DFT results

| formula | system | theory | remark | upper bound on log10(k∞/s⁻¹) at 200 °C | upper bound on log10(k∞/s⁻¹) at 300 °C | upper bound on log10(k∞/s⁻¹) at 400 °C |
|---|---|---|---|---|---|---|
| gas-phase reaction Ca(NEt2)2 → Ca(NEt2) + NEt2 | - | a collision-limit estimate on CCSD(T)//PBE0-D3(BJ) | not checked against measurements | -12.7 | -7.1 | -3.2 |
| gas-phase reaction Ni(CO)3(PH3) → Ni(CO)3 + PH3 | - | a collision-limit estimate on PBE0-D3(BJ) | not checked against measurements | 7.0 | 8.8 | 10.1 |
| gas-phase reaction GeF2Cl2 → GeFCl2 + F | - | a collision-limit estimate on CCSD(T)//PBE0-D3(BJ) | not checked against measurements | -38.7 | -28.9 | -22.0 |
| gas-phase reaction Zr(CH2tBu)Cl3 → ZrCl3 + CH2tBu | - | a collision-limit estimate on CCSD(T)//PBE0-D3(BJ) | not checked against measurements | -11.7 | -6.2 | -2.4 |
| gas-phase reaction GeMe3(OEt) → GeMe3 + OEt | - | a collision-limit estimate on CCSD(T)//PBE0-D3(BJ) | not checked against measurements | -24.7 | -16.9 | -11.5 |
| gas-phase reaction Sc(SiMe3)3 → Sc(SiMe3)2 + SiMe3 | - | a collision-limit estimate on PBE0-D3(BJ) | not checked against measurements | -3.0 | 1.0 | 3.8 |
| gas-phase reaction SnMe3(OMe) → SnMe2(OMe) + Me | - | a collision-limit estimate on PBE0-D3(BJ) | not checked against measurements | -12.2 | -6.8 | -3.1 |
| the gas-phase reaction Rh(acac)(C4H6) → Rh(acac) + butadiene | C4H6: butadiene, acac: acetylacetonato | a collision-limit estimate on CCSD(T)//PBE0-D3(BJ) | not checked against measurements; a ground state's spin is unsure | -16.1 | -9.8 | -5.3 |
| gas-phase reaction Al(OtBu)3 → Al(OtBu)2 + OtBu | - | a collision-limit estimate on CCSD(T)//PBE0-D3(BJ) | not checked against measurements | -33.9 | -24.2 | -17.4 |
| gas-phase reaction [In(OEt)]2 → 2 In(OEt) | - | a collision-limit estimate on ωB97M-V//PBE0-D3(BJ) | not checked against measurements | 1.5 | 4.5 | 6.6 |
| gas-phase reaction Cu(acac)(vtms) → Cu(acac) + SiMe3(vinyl) | acac: acetylacetonato, vtms: vinyltrimethylsilane | a collision-limit estimate on CCSD(T)//PBE0-D3(BJ) | not checked against measurements | -0.6 | 2.9 | 5.4 |
| the gas-phase reaction GeHBr3 → GeHBr2 + Br | - | a collision-limit estimate on ωB97M(2)//PBE0-D3(BJ) | not checked against measurements | -18.2 | -12.0 | -7.7 |
| gas-phase reaction GaH3(thf) → GaH3 + THF | thf: tetrahydrofuran | a collision-limit estimate on ωB97M(2)//PBE0-D3(BJ) | not checked against measurements | 8.8 | 10.1 | 11.1 |
| the gas-phase reaction ZnMe2 → ZnMe + Me | - | a collision-limit estimate on ωB97M-V//PBE0-D3(BJ) | not checked against measurements | -16.6 | -10.6 | -6.4 |
| gas-phase reaction Zr(NMe2)3(dmae) → Zr(NMe2)3 + dmae | dmae: 2-dimethylaminoethoxo | a collision-limit estimate on CCSD(T)//PBE0-D3(BJ) | not checked against measurements | -37.4 | -27.2 | -20.0 |
| gas-phase reaction NiCl2(C2H4) → NiCl2 + C2H4 | - | a collision-limit estimate on ωB97M-V//PBE0-D3(BJ) | not checked against measurements | 10.1 | 11.1 | 11.9 |